Computed values

BLYP run on Fe1 Ga1 Mn1 Pd1 in #216 finished: volume = 14.0 Å³ per atom